Calculated properties

Q: What does GGA-PBEsol give for Ti4VIn3 in I4/mmm?
A: The cell volume per atom is 17 Å3/atom.

Task: estimate the GGA-PBEsol result for Sc2Ti3N4 in P-3m1.
Answer: cell volume per atom 11 Å3/atom